First-principles data

When the (100) face of CaMgAg5 [I-4m2] (3.5 Å thick film) is calculated with r²SCAN, the surface energy is 1.02 J/m².
When HfZrMo4O16 [C2/m] is calculated with rev-vdW-DF2, the effective mass of electrons is 1.03 mₑ.
When the (11-20) surface of La4InGa3 [R-3m] (13.3 Å film) is calculated with HSE12s (remark: doubtful: the cell's symmetry or starting geometry may have kept it from a lower structure), the density of states within about 0.2 eV of the Fermi energy is 0.574 states/eV per atom.
We ran PBEsol+DMFT on the (001) surface of RuAl2 [I4/mmm] (4.2 Å film) and found that its largest local d moment surviving at long times in the paramagnet is 0.133 μB, its largest instantaneous d-shell magnetic moment is 1.369 μB and its quasiparticle mass enhancement factor m*/m_b is 1.062.